Computed values

## ScAl3N4 (space group Amm2)
HSE06 results
calculated min. direct gap: 4.38 eV

## Ti4GeN3 (space group P63/mmc)
r2SCAN, from the optical spectrum results
ħω_p (Drude): 4.33 eV